DFT results

formula & case & functional & remark & I$_{IR}$ per cell (E ⊥ surface) [km/mol] \\
\hline
Si(110) slab with a single H atom adsorbed on every top-layer atom & band of the bend of SiH bonded to three Si (4 modes per cell) at the reacting site after the step Si-H* + SiMe3(NMe2) → Si-SiMe3* + HNMe2, cell area 1.3 nm² & rev-vdW-DF2 & not checked against measurements; the product may have lower forms & 1.9 \\